Computed values

GGA-PBEsol run on Cd2Zn2SeTe3 in P3m1 finished: formation energy from the elements = -0.39 eV/atom
r²SCAN run on CsNaIn2O2 in Cm finished: formation energy from the elements = -1.17 eV/atom
GGA-PBEsol run on In2TeSeH2 in P-6m2 finished: formation energy from the elements = 0.14 eV/atom
r2SCAN+SOC run on ordered HgSe0.75Te0.25 in R3m finished: formation energy from the elements = -0.26 eV/atom
SevenNet-l3i5 (machine-learned potential) run on Zn3S2Se in Cmc21 finished: formation energy from the elements = -0.77 eV/atom
r²SCAN run on IrRh2Pt in I-4m2 finished: formation energy from the elements = 0.00 eV/atom
HSE run on pilsenite (Bi4Te3) finished: formation energy from the elements = -0.18 eV/atom
HSE run on Ti2WAu in Ama2 (remark: doubtful: it includes the strain energy of another functional's geometry) finished: formation energy from the elements = -0.15 eV/atom
SevenNet-l3i5+D3(BJ) (machine-learned potential) run on WMo2S5Te in P3m1 finished: formation energy from the elements = -0.84 eV/atom
MACE-MPA-0 (machine-learned potential) run on W2Ni6MgZn3 in I4mm finished: formation energy from the elements = -0.14 eV/atom
SOGGA run on TiTa2Ru5Al2 in P4/mmm finished: formation energy from the elements = -0.61 eV/atom
DFT-LDA run on KNaLiAlH6 in F-43m (remark: doubtful: it includes the strain energy of another functional's geometry) finished: formation energy from the elements = -0.38 eV/atom
r²SCAN run on CaSnSe2 in P4/mmm finished: formation energy from the elements = -1.37 eV/atom
DFT-LDA run on Hf2TaSe4Te2 in C2/m (remark: doubtful: it includes the strain energy of another functional's geometry) finished: formation energy from the elements = -0.91 eV/atom
DFT-LDA run on Zr4AgSnC2 in P-6m2 (remark: doubtful: it includes the strain energy of another functional's geometry) finished: formation energy from the elements = -0.68 eV/atom
r²SCAN run on BeZnS2 in Pmn21 finished: formation energy from the elements = -1.08 eV/atom
HSE run on MgAgNiAl in F-43m finished: formation energy from the elements = -0.24 eV/atom
HSE run on ScAuSe2 in P-3m1 finished: formation energy from the elements = -1.07 eV/atom
TPSS run on Hf4RhZn in P4/mmm finished: formation energy from the elements = -0.41 eV/atom
MACE-MPA-0 (machine-learned potential) run on Ba3TiZr2O9 in P-3m1 finished: formation energy from the elements = -3.33 eV/atom
HSE run on Ag2PbSnCl6 in R3 finished: formation energy from the elements = -0.92 eV/atom
MS1 run on Ti6WO12 in R-3 finished: formation energy from the elements = -2.84 eV/atom
r²SCAN run on Ta4WRu3 in P4/mmm finished: formation energy from the elements = -0.33 eV/atom
r²SCAN run on TaNb2W3 in P4/mmm finished: formation energy from the elements = -0.06 eV/atom
r²SCAN run on ZrTi2CuN in P4/mmm finished: formation energy from the elements = -0.86 eV/atom
r²SCAN run on Ta3W6Nb2Mo in Immm finished: formation energy from the elements = -0.08 eV/atom
vdW-DF-cx run on V3Se2 in I4/mmm (remark: doubtful: it includes the strain energy of another functional's geometry) finished: formation energy from the elements = -0.54 eV/atom
DFT-LDA run on CoIn in Pm-3m finished: formation energy from the elements = 0.03 eV/atom
PET-OMAD-S (machine-learned potential) run on AgAl5 in Pmmm finished: formation energy from the elements = -0.01 eV/atom
GGA-PBEsol run on Au2AgAl in P4/mmm finished: formation energy from the elements = -0.27 eV/atom
PET-OMat-S (machine-learned potential) run on TaGeSi in P4/mmm finished: formation energy from the elements = -0.26 eV/atom
GGA-PBEsol run on ordered GaAs0.8P0.2 in Imm2 finished: formation energy from the elements = -0.33 eV/atom